## Bi2O2Te in I4/mmm, N replacing Te, substitution level 1/5
PBEsol results
remark: doubtful: a missing or small moment may come from starting with too little spin, or none
energy of substitution: 5.24 eV

## Ga2Pd4ScMg in R-3m, (10-10) surface plane, thickness t = 6.4 Å
r²SCAN results
calculated band gap: 0.00 eV

## MoW9Ta2 in P-3m1, (10-10) surface plane, thickness t = 11.6 Å
r2SCAN+D3(BJ)-ATM results
density of states N(E) averaged over approximately E_F ± 0.2 eV: 0.523 states/eV per atom

## PtSeTe in P-3m1, neutral Te interstitial, 24-atom cell, from the pure elements
PET-OMAD-S (machine-learned potential) results
remark: doubtful: it includes the strain energy of another functional's geometry
ΔE_f: 2.30 eV

## LaH3 in P63/mmc
HSE06 results
volume per atom: 12.2 Å3/atom

## scheelite-type WBaO4 in I41/a, neutral O self-interstitial, 24-atom cell, chemical potentials of the pure elements
HSE06 results
remark: doubtful: it includes the strain energy of another functional's geometry
ΔE_f: 1.30 eV

## Ni2Se3 in R-3c, (0001) surface plane, thickness t = 10.4 Å
HSE06 results
work function φ: 5.12 eV

## MgAgCu2, (100) film, about 10 Å thick ({110} on the underlying tetragonal axes), with Au for the outermost Ag
PBEsol results
density of states N(E) averaged over approximately E_F ± 0.2 eV: 0.388 states/eV per atom

## TlTe in C2/c, Bi substituting for Tl, 1 in 16
LDA results
density of states N(E) averaged over approximately E_F ± 0.4 eV: 0.210 states/eV per atom

## AuAg5Te8 in I-4, neutral Ag vacancy (next to 4 Te), 28-atom cell
HSE06 results
calculated maximum bandgap in the neighbourhood of the Fermi energy: 0.216 eV
calculated energy gap between occupied and unoccupied states: 0.000 eV

## Mg2SiO4 in Cmc21, Ta substituting for Mg (4-fold site), 1 in 12
GW (G0W0@r2SCAN) results
calculated energy gap between occupied and unoccupied states: 3.366 eV

## TaW2MoS8 in Cm
r2SCAN+D3(BJ) results
a-axis lattice constant: 25.14 Å
lattice parameter b: 3.210 Å
unit-cell parameter c: 5.566 Å

## Cd3PbSe2Te2 in Cm, As replacing Te (next to 4 Cd), substitution level 1/8
LDA results
remark: doubtful: it includes the strain energy of another functional's geometry
energy of substitution: 1.17 eV

## Zn3YCa2 in P4/mmm
PBEsol results
C33: 67.00 GPa
C44: 37.56 GPa
Poisson's ratio (Voigt–Reuss–Hill average): 0.254
polycrystalline longitudinal sound velocity: 4.252 km s⁻¹
transverse sound velocity v_t of the polycrystalline aggregate: 2.442 km s⁻¹
elastic-constant Debye temperature T_D: 284.3 K

## NiRhZrMg in F-43m, neutral Zr on the Mg site, 32-atom cell, chemical potentials of the pure elements
HSE06 results
remark: doubtful: it includes the strain energy of another functional's geometry
ΔE_f: -0.11 eV

## GeTe, (100) film, about 12 Å thick
MS2 results
electron affinity χ: 3.81 eV

## Pt4BaSi4 in I4/m
MACE-MPA-0 (machine-learned potential) results
C44: 50.01 GPa
Poisson's ratio (Voigt–Reuss–Hill average): 0.315
polycrystalline longitudinal sound velocity: 4.630 km s⁻¹
transverse sound velocity v_t of the polycrystalline aggregate: 2.408 km s⁻¹
elastic-constant Debye temperature T_D: 301.0 K

## Bi2SSe2 in R3m, atomically thin sheet, 1-layer
r2SCAN+D3(BJ) results
remark: doubtful
IP: 6.58 eV

## Pt8Sb in I4/mmm, (100) surface plane, thickness t = 8.4 Å
r²SCAN results
work function φ: 5.20 eV

## La2Fe2Al2C in C2/m, (010) surface, 4.2 Å film
HSE06 results
remark: doubtful: it includes the strain energy of another functional's geometry
surface energy γ: 1.49 J/m2

## Al3Pt2 in P-3m1, Nb replacing Al (6-fold site), substitution level 1/18
r²SCAN results
a-axis lattice constant: 4.251 Å
unit-cell parameter c: 5.175 Å
average nearest-neighbor distance at the 6-coordinate dopant site: 2.633 Å
change in cell volume per atom: 1.654 %

## W3SeS in Cmcm
HSE06 results
remark: doubtful: it includes the strain energy of another functional's geometry
formation energy from the elements: 0.12 eV/atom

## Zr3HfSe6Te2 in P3m1, neutral Te self-interstitial, supercell of 36 atoms
r²SCAN results
density of states N(E) averaged over approximately E_F ± 0.4 eV: 0.264 states/eV per atom

## GaCuV2 in P21/m, (010) surface plane, thickness t = 6.2 Å
HSE06 results
remark: doubtful: it includes the strain energy of another functional's geometry
surface energy γ: 2.07 J/m2

## Hf3S2Se3Te in Cm, atomically thin sheet, 1-layer
HSE06+D3 results
calculated E_g (direct): 1.006 eV

## Zn3Hf2Sc in P4/mmm
HSE06 results
density of states N(E) averaged over approximately E_F ± 0.4 eV: 0.462 states/eV per atom

## KN3 in R-3m, (11-20) surface plane, thickness t = 8.3 Å
HSE06 results
IP: 5.66 eV

## AlIn2PAs2 in P-3m1, neutral In on the Al site, supercell of 24 atoms
r²SCAN results
mean outward relaxation of the nearest neighbours around the defect: 0.118 Å
maximum change in position of a host atom: 0.118 Å

## Cu4Sr2GeP3 in P-4m2, neutral Sr vacancy defect, 40-atom cell, chemical potentials of the pure elements
PET-OMat-S (machine-learned potential) results
ΔE_f: 3.28 eV

## Ba3SrNb2O9 in P-3m1, Na substituting for Ba (12-fold site), 1 in 9
PBEsol results
total magnetic moment per cell: 1 Bohr magnetons
highest spin moment of any atom: 0.130 Bohr magnetons

## Al2AgSrSi in Imm2, (010) surface plane, thickness t = 4.4 Å
HSE12s results
calculated band gap: 0.00 eV

## AgTi3 in P4/nmm, (100) surface plane, thickness t = 7.2 Å
r²SCAN results
remark: doubtful: the cells may differ in a second way, such as a distortion that only some of them made, so their differences needn't come from the stated change
surface energy γ: 1.89 J/m2